Calculated properties

According to r²SCAN, K on Cd2SeTe(110) has an interface energy E_int of -1.85 J/m^2. At the r2SCAN+rVV10 with HSE06 band edges level, the cubic BaO(100)/orthorhombic Sr3As4(110) heterointerface shows a VBO (BaO relative to Sr3As4) of -1.75 eV and a CBO (BaO relative to Sr3As4) of 0.344 eV. At the r2SCAN+rVV10 with HSE06 band edges level, an orthorhombic V2B3(010)/stannite Cu2CdSnTe4(001) stack (remark: this method failed a lab check: a barrier's change between two metals on one substrate) shows an n-type Schottky barrier height of -0.0158 eV and a p-type Schottky barrier height of 0.528 eV. At the HSE06 with spin–orbit coupling level, the interface of In0.4375Ga0.5625As0.6875Sb0.3125 with In0.4375Al0.5Ga0.0625As0.1875Sb0.8125 on a (001) GaSb substrate shows a CBO (In0.4375Al0.5Ga0.0625As0.1875Sb0.8125 relative to In0.4375Ga0.5625As0.6875Sb0.3125) of 0.877 eV, a VBO (In0.4375Ga0.5625As0.6875Sb0.3125 relative to In0.4375Al0.5Ga0.0625As0.1875Sb0.8125) of -0.0455 eV, a calculated bandgap of In0.4375Ga0.5625As0.6875Sb0.3125 of 0.163 eV and a calculated bandgap of In0.4375Al0.5Ga0.0625As0.1875Sb0.8125 of 0.994 eV.